Computed values

## amorphous Ge36Se64
r²SCAN with HSE06's shift results
remark: a learned potential made the glass
refractive index (1550 nm): 2.561

## amorphous 33.3B2O3·66.7SiO2
r²SCAN with HSE06's shift results
remark: a learned potential made the glass
calculated Tauc gap: 8.16 eV
refractive index (633 nm): 1.461

## amorphous 90TiO2·10PbO
r²SCAN with HSE06's shift results
remark: a learned potential made the glass
calculated Tauc gap: 3.92 eV
refractive index (633 nm): 2.432

## amorphous Ni64La26W10
DFT-r2SCAN results
remark: a learned potential made the glass
material density: 8.865 g/cm³
mean number of nearest neighbours: 11.1
average bond length: 2.835 Å
formation energy per atom: -0.0763 eV atom⁻¹

## amorphous 78SiO2·18.9Al2O3·3Na2O
r²SCAN with HSE06's shift results
remark: a learned potential made the glass
calculated Tauc gap: 6.52 eV
refractive index (633 nm): 1.524

## amorphous 83TiO2·11.7Al2O3·5.3Nb2O5
DFT-r2SCAN results
remark: a learned potential made the glass
static relative permittivity: 24.7

## amorphous Si5B51C29N15 (2.797 g/cm3)
r²SCAN with HSE06's shift results
remark: a learned potential made the glass; this method failed a lab check: refractive index
refractive index (633 nm): 2.778

## amorphous 90SiO2·10CaO
r²SCAN+rVV10 results
remark: a learned potential made the glass
material density: 2.323 g/cm³
Young's modulus: 67.4 GPa
avg. CN of cations: 4.16
average bond length: 1.725 Å
formation energy per atom: -3.01 eV atom⁻¹

## amorphous Fe77B15Cu8
DFT-r2SCAN results
remark: a learned potential made the glass
material density: 7.498 g/cm³
mean number of nearest neighbours: 12.2
average bond length: 2.498 Å
formation energy per atom: 0.0914 eV atom⁻¹

## amorphous Mo63Si10B27
DFT-r2SCAN results
remark: a learned potential made the glass
material density: 8.479 g/cm³
mean number of nearest neighbours: 11.6
average bond length: 2.645 Å
formation energy per atom: -0.0713 eV atom⁻¹

## amorphous As5Se90S5
r²SCAN with HSE06's shift results
remark: a learned potential made the glass; this method failed a lab check: Tauc gap, between like materials
calculated Tauc gap: 1.43 eV

## amorphous Ge7Sb32Se61
r²SCAN with HSE06's shift results
remark: a learned potential made the glass; this method failed a lab check: Tauc gap, between like materials
calculated Tauc gap: 1.51 eV

## amorphous 78SiO2·22Ta2O5
DFT-HSE06 results
remark: a learned potential made the glass
calculated energy gap including band tails: 5.26 eV

## amorphous 35Al2O3·35La2O3·30Ta2O5
DFT-HSE06 results
remark: a learned potential made the glass
calculated energy gap including band tails: 5.25 eV

## amorphous Ge37Te63
DFT-r2SCAN results
remark: a learned potential made the glass
static relative permittivity: 25.9

## amorphous 76.5HfO2·23.5La2O3
DFT-r2SCAN results
remark: a learned potential made the glass
static relative permittivity: 22.1

## amorphous Ge26Te29Se45
r²SCAN with HSE06's shift results
remark: a learned potential made the glass; this method failed a lab check: Tauc gap, between like materials
calculated Tauc gap: 1.04 eV

## amorphous Zr50Nb10B40
DFT-r2SCAN results
remark: a learned potential made the glass
material density: 6.246 g/cm³
average bond length: 2.793 Å
formation energy per atom: -0.318 eV atom⁻¹

## amorphous 94.7TiO2·5.3Bi2O3
DFT-r2SCAN results
remark: a learned potential made the glass
static relative permittivity: 30.8

## amorphous C80H20 (at.%, 2.614 g/cm3)
r²SCAN+rVV10 results
remark: a learned potential made the glass
Young's modulus: 421 GPa
mean number of nearest neighbours: 3.48
average bond length: 1.491 Å
formation energy per atom: 0.403 eV atom⁻¹
hydrostatic pressure P: 14 GPa

## amorphous Si10Te50S40
r²SCAN with HSE06's shift results
remark: a learned potential made the glass
refractive index (1550 nm): 3.759

## amorphous 67.5SiO2·22.5B2O3·9.9P2O5
DFT-r2SCAN results
remark: a learned potential made the glass
static relative permittivity: 4.02

## amorphous Ge5Se70Te25
r²SCAN+rVV10 results
remark: a learned potential made the glass
material density: 4.708 g/cm³
Young's modulus: 14.8 GPa
mean number of nearest neighbours: 2.16
average bond length: 2.490 Å
formation energy per atom: 0.0594 eV atom⁻¹

## amorphous Ge25Te25Se50
r²SCAN with HSE06's shift results
remark: a learned potential made the glass
refractive index (1550 nm): 2.944

## amorphous 33.6Al2O3·22.7B2O3·43.8SiO2
r²SCAN+rVV10 results
remark: a learned potential made the glass
material density: 2.461 g/cm³
Young's modulus: 75.7 GPa
avg. CN of cations: 3.89
average bond length: 1.650 Å
formation energy per atom: -2.91 eV atom⁻¹

## amorphous Si0.68Y0.2Al0.12O1.338N0.335
DFT-r2SCAN results
remark: a learned potential made the glass
static relative permittivity: 8.65

## amorphous 50ZnO·20SiO2·20WO3·10GeO2
DFT-r2SCAN results
remark: a learned potential made the glass
static relative permittivity: 9.32

## amorphous 78.8HfO2·17.6SiO2·3.6Al2O3
r²SCAN+rVV10 results
remark: a learned potential made the glass
material density: 7.814 g/cm³
Young's modulus: 131 GPa
avg. CN of cations: 5.75
average bond length: 2.030 Å
formation energy per atom: -3.54 eV atom⁻¹

## amorphous Si70Al15B10Mg5 oxide
r²SCAN with HSE06's shift results
remark: a learned potential made the glass
calculated Tauc gap: 7.07 eV
refractive index (633 nm): 1.466

## amorphous C50H50 at 1.605 g/cm³
r²SCAN+rVV10 results
remark: a learned potential made the glass
Young's modulus: 72.9 GPa
mean number of nearest neighbours: 3.45
average bond length: 1.480 Å
formation energy per atom: 0.0573 eV atom⁻¹
hydrostatic pressure P: 4.8 GPa

## amorphous 85.7SiO2·14.3Li2O
DFT-r2SCAN results
remark: a learned potential made the glass
static relative permittivity: 5.02

## amorphous 37.9Ta2O5·62.1TeO2
r²SCAN+rVV10 results
remark: a learned potential made the glass
material density: 6.461 g/cm³
Young's modulus: 65.0 GPa
avg. CN of cations: 4.90
average bond length: 1.957 Å
formation energy per atom: -2.22 eV atom⁻¹